| Compound | Symmetry | Functional | Result |
|---|---|---|---|
| BaSr$_{17}$ | C2/m | DFT (r2SCAN) | shortest Sr–Sr distance 4.29 angstrom; nearest-neighbour Ba–Sr distance 4.31 angstrom |
| HfTi5Ru6 | Immm | DFT (r2SCAN) | N(E$_{F}$) with SOC 0.19 per eV per atom; cohesion energy calculated with SO coupling 6.31 eV/atom |
| Ca2ZrSnO6 | R3 | r2SCAN shifted to the HSE06 gap | refractive index at 589 nm (E ⊥ c) 1.96; index of refraction along c at a wavelength of 589 nm 1.93 |
| PaV$_{3}$O$_{6}$ | R3 | hybrid DFT (HSE06) | calculated energy band gap 1.58 eV |
| Ti3Mo2Ga | Cmmm | DFT (r2SCAN) | occupation n_4p per Ga atom 2.6; occupied Ga 4p band center relative to the Fermi level -2.54 eV |
| BaLaAl$_{2}$Ge | Cmcm | DFT (r2SCAN) | free-carrier plasma frequency 2.47 eV; Fermi velocity v$_{F}$ (rms) 4.21 ×10⁵ m/s; ρ$_{0}$ × λ 35.0 ×10⁻¹⁶ Ω m²; minimum plasma energy ħω_p 0.46 eV; maximum Drude plasma frequency 3.35 eV; product of bulk resistivity and mean free path (ρ$_{0λ}$) along the optimal axis 19.5 ×10⁻¹⁶ Ω m² |
| Cu2NpIrO8 | Cmmm | DFT (r2SCAN) | nearest-neighbour Ir–O distance 1.88 angstrom; nearest-neighbour Cu–O distance 1.95 angstrom; nearest-neighbour Np–O distance 1.95 angstrom |
| NiPd$_{3}$Cu$_{12}$ | P4/mmm | DFT (r2SCAN) | g(E$_{F}$) 0.42 per eV per atom |